First-principles data

[r²SCAN and r²SCAN+rVV10] monoclinic SnN2Se2 in C2/m: highest polar longitudinal frequency = 263 cm-1
[r²SCAN+U and HSE06] NiPdPt2O6 in Cmmm: highest polar longitudinal frequency = 750 cm-1